DFT results

gaseous (CH3)3CCO; ωB97M-V//ωB97X-D3(BJ) (remark: not checked against measurements); adiabatic ionization energy 6.41 eV
gaseous CrO2Me2, name: dimethyldioxochromium; B2GP-PLYP-D3(BJ)//ωB97X-D3(BJ) (remark: not checked against measurements; the double hybrid and the other functionals disagree; spin-contaminated); adiabatic ionization energy (the cation is rearranged) 10.27 eV; anion vertical detachment energy 1.96 eV
gaseous CH3OCH2CH2O; ωB97M-V//ωB97X-D3(BJ) (remark: not checked against measurements); adiabatic ionization energy (the cation is in loosely held pieces) 5.69 eV
gaseous GeF2I2, name: difluorodiiodogermane; B2GP-PLYP-D3(BJ)//ωB97X-D3(BJ) (remark: not checked against measurements); adiabatic ionization energy 9.99 eV; adiabatic electron affinity 2.30 eV
gaseous ZrI3, name: zirconium triiodide; CCSD(T)//ωB97X-D3(BJ) (remark: not checked against measurements); adiabatic ionization energy 7.38 eV
gaseous WFCl2, name: dichlorofluorotungsten; ωB97M-V//ωB97X-D3(BJ) (remark: not checked against measurements; a ground state's spin is unsure); adiabatic ionization energy 8.34 eV; adiabatic electron affinity 1.49 eV; anion vertical detachment energy 2.42 eV
gaseous (SiMe2OMe)2O, name: 1,3-dimethoxytetramethyldisiloxane; PBE0-D3(BJ)//ωB97X-D3(BJ) (remark: not checked against measurements); adiabatic ionization energy (the cation is rearranged) 8.34 eV
gaseous C2F, name: fluoroethynyl radical; PBE0-D3(BJ)//ωB97X-D3(BJ); adiabatic ionization energy 11.06 eV